Al2Si2O7 (space group No. 15), neodymium-on-aluminum substitution by DFT-HSE06 (remark: 4f levels left out) → donor level (+1/0) above E_v 0.80 eV, donor level (+1/0) below E_c 6.38 eV, transition level (0/-2) above E_v 6.31 eV, transition level (0/-2) below E_c 0.88 eV